DFT results

We ran DFT-r2SCAN on Ta2W intermetallic [I4/mmm, tetragonal] (remark: metallic, and in good metals electrons carry most of the heat) and found that its bulk over shear modulus is 3.75, its longitudinal sound speed is 4.25 km/s, its transverse sound speed is 1.89 km/s, its mean sound speed is 2.13 km/s, its Debye temperature is 245 K and its minimum lattice thermal conductivity is 0.67 W/(m K). When Y5PtBi2 intermetallic [Pnma, orthorhombic] is calculated with r2SCAN+rVV10, the states at Fermi level with spin-orbit coupling is 0.51 per eV per atom.